DFT results

MnWB4 (Immm, No. 71) by OFR2 => V/N 8 Å^3/atom
CdMg4S4Se (I-4m2, No. 119), -1.5% (110) biaxial strain by HSE => computed minimum direct band gap 3.606 eV
Ba3Se (R-3m) by GGA-PBEsol => lattice constant a 4.451 angstrom, length of lattice vector c 34.93 angstrom, ρ 4.081 g/cm3, ⟨dNN⟩ 3.524 angstrom, mean interatomic distance between selenium and its 6 nearest neighbouring atoms 3.215 angstrom
CaMgAgY (F-43m, No. 216) by GGA-PBEsol => wavenumber of the lowest-lying optical phonon at the Brillouin zone centre (negative if imaginary) 73.93 cm-1
Mg2Au4Se5S3 (P1) by r²SCAN (remark: doubtful) => harmonic mean of the directional hole effective masses 0.911 mₑ
ordered Ga0.4Al0.6As (R3m, No. 160) by rev-vdW-DF2 => CBM effective mass 0.07 mₑ
Ni2AuSi (P4/mmm, No. 123) by HISS (remark: without LO-TO splitting) => highest-frequency Γ mode without LO–TO splitting 281 cm-1
Ga2AlBAs4 (R3m) by r²SCAN+D3(BJ) (remark: doubtful: it includes the strain energy of another functional's geometry) => formation energy per atom -0.2 eV atom⁻¹
Sc2ZnAl (P4/mmm, No. 123), +3% biaxial (110) strain at constant perpendicular cell length by r²SCAN => wavenumber of the lowest-lying optical phonon at the Brillouin zone centre (negative if imaginary) 139.5 cm-1
Mo2PtNi (Pmmm, No. 47) by GGA-PBEsol => room-temperature resistivity 17 μΩ cm
VS (vanadium monosulfide) (Pnma, No. 62), +0.5% (001) biaxial strain by vdW-DF2 => computed E_gap 0.0 eV
BaNb2O6 (barium metaniobate) (C2/m, No. 12), -0.8% [001] uniaxial strain by GGA-PBEsol (remark: without LO-TO splitting) => highest-frequency Γ mode without LO–TO splitting 837 cm-1